Simulation summary

Crystal & Case & Method & Remark & Log10 of the rate constant of the reaction from the adsorbed state in s⁻¹ (250 °C) \\
\hline
amorphous HfO$_2$ with 6.7 OH/nm² & reaction O-H* + Hf(NMe2)4 → O-Hf(NMe2)3* + HNMe2 (Hf(NMe2)4 = tetrakis(dimethylamido)hafnium) at a full inhibitor layer of benzoic acid (bound by PhCOOH + OH* → C7H5O2* + H2O; 5.0 per nm²), less one molecule per cell,, supercell area 1.19 nm², p$_{gas}$ = 10 Pa & transition-state theory on rev-vdW-DF2//r²SCAN+rVV10 & not checked against measurements; a higher saddle may lie on the way; a surface atom is drawn up, over an unknown barrier; an unconfirmed saddle; one patch of a glass that a learned potential made; the inhibitors move aside, over an unknown barrier; with estimated vibrations & -17.7 \\